DFT results

r2SCAN predicts that the (110) face of YGa15Al16As32 [No. 121] has a surface energy γ of 0.8 J m-2.
r2SCAN gives the (311) face of MoRh2 [No. 63] an E_vac − EF of 4.8 eV.
r2SCAN, from the Fermi surface predicts that LaCu4 [No. 119] has a ⟨ωp⟩ of 1.84 eV.
derived from HSE06, and from the study of self-trapping (r2SCAN, with the carrier's self-interaction removed), with any spin-orbit correction gives AgC3O5N5 [No. 14] a calculated energy gap, corrected for any spin-orbit coupling, minus the depth of the self-trapped hole (STH) state measured from the VBM of 1.65 eV.
r2SCAN+U predicts that Fe13O15 [No. 2] has a formation energy from the elements of -1.5 eV per atom.
HSE06 predicts that delafossite YCuO2 [No. 166] has a ρ of 5.00 g/cm3 and an energy above the convex hull of competing phases of -16 meV per atom.
r2SCAN gives Tm5Si3C [No. 193] a formation energy from the elements of -0.8 eV per atom.
r2SCAN, from the Fermi surface gives Fe3Ni4Ga [No. 139] a ⟨ωp⟩ of 4.78 eV.